First-principles data

* HgCu4 (I4/m), +2% uniaxial strain along [110]: DFT (r2SCAN) density of states within about 0.2 eV of the Fermi level 0.274 states/eV per atom, energy relative to the unstrained cell 1.208 meV/atom, uniaxial stress, positive in tension 1.301 GPa
* NiSbTe (P3m1, No. 156): rVV10 density of states within about 0.2 eV of the Fermi level 0.428 states/eV per atom, mean Fermi velocity 7.194 10⁵ m/s
* ordered Hf$_{0.5}$Ti$_{0.5}$Ru (Fm$\bar{3}$m, No. 225): DFT (r2SCAN) density of states within about 0.2 eV of the Fermi level 0.190 states/eV per atom
* NbTiCN (Pmma, No. 51): AM05 density of states within about 0.2 eV of the Fermi level 0.344 states/eV per atom
* V5Si (Cmmm): DFT-LDA density of states within about 0.2 eV of the Fermi level 1.001 states/eV per atom
* Zr2S2SeTe (P3m1): BEEF-vdW density of states within about 0.2 eV of the Fermi level 0.273 states/eV per atom
* CuLaCa$_{2}$ (P4mm, No. 99): r2SCAN+SOC density of states within about 0.2 eV of the Fermi level 1.188 states/eV per atom, mean Fermi velocity 2.374 10⁵ m/s
* HfZrCGe (P-6m2): r2SCAN+SOC density of states within about 0.2 eV of the Fermi level 0.348 states/eV per atom
* Ni2ZrGe2 (I4/mmm): DFT (PBEsol) density of states within about 0.2 eV of the Fermi level 0.648 states/eV per atom, shear modulus (Hill average) 62.66 GPa, Young's modulus (Hill average) 166.9 GPa, elastic constant C11 225.8 GPa, elastic constant C12 115.3 GPa, elastic constant C13 140.3 GPa
* CuRuMo$_{2}$ (Fm$\bar{3}$m, No. 225): r2SCAN+rVV10 density of states within about 0.2 eV of the Fermi level 1.260 states/eV per atom, mean Fermi velocity 3.160 10⁵ m/s, Drude plasma energy (mean over directions) 5.636 eV, resistivity times mean free path, ρλ (mean over directions) 6.460 10⁻¹⁶ Ω m²
* MAX-phase GaTa$_{2}$C: WC density of states within about 0.2 eV of the Fermi level 0.380 states/eV per atom
* Zn$_{2}$In$_{2}$MgSr (P$\bar{3}$m1, No. 164): DFT (PBEsol) density of states within about 0.2 eV of the Fermi level 0.399 states/eV per atom, Drude plasma energy (mean over directions) 4.997 eV, Drude plasma energy (in the basal plane) 5.183 eV, Drude plasma energy (along c) 4.602 eV, resistivity times mean free path, ρλ (mean over directions) 15.67 10⁻¹⁶ Ω m², resistivity times mean free path, ρλ (in the basal plane) 14.42 10⁻¹⁶ Ω m²
* SnAlMo$_{3}$Nb$_{3}$ (R3, No. 146): optB86b-vdW density of states within about 0.2 eV of the Fermi level 0.710 states/eV per atom
* Au$_{2}$Mo (Fd$\bar{3}$m, No. 227): DFT (r2SCAN) density of states within about 0.2 eV of the Fermi level 1.066 states/eV per atom, Drude plasma energy (mean over directions) 4.283 eV
* Sc$_{2}$CuO (R3m, No. 160): LDA+U density of states within about 0.2 eV of the Fermi level 0.787 states/eV per atom, mean Fermi velocity 2.502 10⁵ m/s
* AgPt$_{2}$V (P4/mmm, No. 123): hybrid DFT (HSE06) density of states within about 0.2 eV of the Fermi level 0.541 states/eV per atom, mean Fermi velocity 5.999 10⁵ m/s, shear modulus (Hill average) 76.50 GPa, Young's modulus (Hill average) 202.7 GPa, elastic constant C11 375.7 GPa, elastic constant C12 100.2 GPa
* ZnCu$_{2}$Ni (Fm$\bar{3}$m, No. 225): LAK density of states within about 0.2 eV of the Fermi level 0.436 states/eV per atom, mean Fermi velocity 7.427 10⁵ m/s
* InNi$_{2}$Sc (Fm$\bar{3}$m, No. 225): hybrid DFT (HSE06) density of states within about 0.2 eV of the Fermi level 0.441 states/eV per atom, mean Fermi velocity 6.921 10⁵ m/s
* D022 niobium trialuminide (I4/mmm, No. 139), -1% uniaxial deformation along [100]: DFT (PBEsol) density of states within about 0.2 eV of the Fermi level 0.161 states/eV per atom, mean Fermi velocity 2.931 10⁵ m/s, energy relative to the unstrained cell 1.054 meV/atom, uniaxial stress, positive in tension -2.174 GPa
* ZnNi$_{2}$Sc$_{3}$ (P4/mmm, No. 123), -2.4% (100) biaxial strain: DFT (r2SCAN) density of states within about 0.2 eV of the Fermi level 0.589 states/eV per atom, energy relative to the unstrained cell 10.08 meV/atom, mean in-plane stress, positive in tension -3.733 GPa
* ordered InAs$_{0.25}$P$_{0.75}$ (Pm$\bar{3}$m, No. 221), -2% uniaxial deformation along [110]: LDA (VWN) density of states within about 0.2 eV of the Fermi level 0.569 states/eV per atom
* WH (tungsten monohydride) (P6$_{3}$/mmc, No. 194), under biaxial strain of -4.5% in the (0001) plane, other dimensions fixed: DFT (r2SCAN) density of states within about 0.2 eV of the Fermi level 0.319 states/eV per atom, mean Fermi velocity 5.357 10⁵ m/s, energy relative to the unstrained cell 91.75 meV/atom, mean in-plane stress, positive in tension -41.58 GPa
* SnGe$_{2}$ (I4$_{1}$/amd, No. 141): optPBE-vdW density of states within about 0.2 eV of the Fermi level 0.104 states/eV per atom
* Ag$_{7}$P (Fm$\bar{3}$m, No. 225): hybrid DFT (HSE06) (remark: doubtful) density of states within about 0.2 eV of the Fermi level 0.201 states/eV per atom